Calculated properties

## NbWSi$_4$ (space group Amm2)
PET-OMat-S (machine-learned potential) results
cell volume per atom: 14.5 A^3/atom

## Ti$_3$Zr$_3$C$_4$ (space group P3m1)
DFT-LDA results
cell volume per atom: 13.4 A^3/atom